Computed values

| Compound | Case | Theory | Remark | Result |
|---|---|---|---|---|
| isolated slab with 12 metal-atom layers built from bulk ferroelectric Pca21 Hf0.5Zr0.5O2 in the (011) orientation | polar c axis, layer-by-layer Hf/Zr ordering, coverage of 3 H2O on each face with 1 H⁺ relocated from the positive to the negative face, both per 37 Å² | one-shot HSE06 on r2SCAN+rVV10 orbitals and geometries | not checked against measurements; some molecules are loosely bound and turn easily; sensitive to the arrangement of H; the k-mesh can miss a band edge | E_ea (positively polarised face) 1.04 eV |
| isolated slab with 8 metal-atom layers built from bulk ferroelectric Pca21 ZrO2 in the (101) orientation | bulk P along [001], NH-substituted surfaces (1 O replaced per 37 Å² on each) | r2SCAN+rVV10 | not checked against measurements; it may have no barrier to the lower form; sensitive to the arrangement of H; only metastable; the k-mesh can miss a band edge | bulk-referenced electron affinity (negative polarization face) 2.60 eV |